DFT results

compound	symmetry	method	result
GaIn$_{2}$N$_{3}$	#8	DFT-PBE	shear modulus (Hill average) 64.85 GPa; Young's modulus (Hill average) 167.7 GPa; Poisson's ratio (Hill average) 0.293; Vickers hardness (empirical estimate) 9.793 GPa; longitudinal speed of sound in a polycrystal 5.829 km/s; transverse speed of sound in a polycrystal 3.157 km/s
Cs3 O8 Ta1	I-42m	MACE-MPA-0 (machine-learned potential)	shear modulus (Hill average) 13.57 GPa; Young's modulus (Hill average) 35.77 GPa; elastic constant C11 61.27 GPa; elastic constant C12 21.09 GPa; elastic constant C13 20.20 GPa; elastic constant C33 51.20 GPa
Ru$_{3}$NbTa$_{2}$	#123	PET-OMat-S (machine-learned potential)	shear modulus (Hill average) 71.58 GPa; Young's modulus (Hill average) 194.0 GPa; elastic constant C11 330.7 GPa; elastic constant C12 146.4 GPa; elastic constant C13 188.3 GPa; elastic constant C33 303.1 GPa
W6Re	C2/m	MACE-MPA-0 (machine-learned potential)	shear modulus (Hill average) 147.8 GPa; Young's modulus (Hill average) 390.4 GPa; Poisson's ratio (Hill average) 0.320
Cu$_{2}$NiCo	#47	EAM (force field)	shear modulus (Hill average) 68.17 GPa; Young's modulus (Hill average) 176.9 GPa; Poisson's ratio (Hill average) 0.298; longitudinal speed of sound in a polycrystal 5.150 km/s; transverse speed of sound in a polycrystal 2.764 km/s; elastic Debye temperature 408.4 K
ZnCdSi$_{2}$Bi$_{4}$	#82	SevenNet-0 (machine-learned potential)	shear modulus (Hill average) 5.87 GPa; Young's modulus (Hill average) 16.67 GPa; highest zone-centre vibration of the computed cell 266.8 cm⁻¹; energy of mixing from CdSiBi2 and ZnSiBi2 in the I-42d structure 2.170 meV/atom; Poisson's ratio (Hill average) 0.420; longitudinal speed of sound in a polycrystal 2.525 km/s
Na2BaMgN2O8	P-3	MACE-MPA-0+D3(BJ) (machine-learned potential)	shear modulus (Hill average) 35.17 GPa; Young's modulus (Hill average) 89.60 GPa; elastic constant C11 150.8 GPa; elastic constant C12 74.19 GPa; elastic constant C13 38.11 GPa; elastic constant C33 65.02 GPa
W3Ge2Si4	Fmm2	PET-OMat-S (machine-learned potential)	shear modulus (Hill average) 144.2 GPa; Young's modulus (Hill average) 348.1 GPa